Computed values

| crystal | space group | case | functional | remark | result |
|---|---|---|---|---|---|
| InGaZnO4 | P2/m | Ca migration by the interstitial mechanism, with its cations ordered, path: the lowest for long-range travel along one line, charge +2 | r²SCAN | a rival form or path lies close; not checked against measurements | migration barrier at a hydrostatic volumetric strain of -1.5% 1.492 eV; migration barrier at a hydrostatic volumetric strain of +1.5% 1.493 eV; diffusion barrier at -2% equibiaxial strain in the (001) plane 1.488 eV; diffusion barrier at +2% equibiaxial strain in the (001) plane 1.405 eV; diffusion barrier under uniaxial [100] loading, strain -1% 1.492 eV; diffusion barrier under uniaxial [100] loading, strain +1% 1.483 eV |
| amorphous SiO2 with 4.1 OH/nm² | - | trimethylaluminium adsorbed on a full inhibitor layer of (dimethylamino)trimethylsilane (bound by SiMe3(NMe2) + H* → SiC3H9* + C2H7N; 2.8 per nm²), less one molecule per cell,, 1.45 nm² cell | transition-state theory on optB88-vdW//r²SCAN+rVV10 | not checked against measurements; one patch of a glass that a learned potential made; the slab has a lower form; with estimated vibrations | k_B T² d ln k_des/dT for molecular desorption at 250 °C 0.94 eV; decadic logarithm of the molecular desorption rate constant in s⁻¹ at 150 °C 7.9; decadic logarithm of the molecular desorption rate constant in s⁻¹ at 250 °C 10.1; decadic logarithm of the molecular desorption rate constant in s⁻¹ at 350 °C 11.5 |